HSE06 on r2SCAN geometries gives an O atom (bonded to 1 In and 2 Zn; 3.52 Å from the defect) at interstitial H (charge -1; as a hydroxyl; nearest metals Zn at 2.2 Å, Zn at 2.3 Å, Ga at 2.4 Å, In at 2.7 Å and In at 3.0 Å) in amorphous-phase InGaZnO$_{4}$ (remark: such values missed their lab check; a learned potential made the glass; it may ionize in a larger cell; metals trap two of the electrons, and in HSE06 such forms are almost never as stable as charge +1; includes a lasting rearrangement of the glass) a ¹⁷O quadrupolar coupling constant C_Q of 4.87 MHz.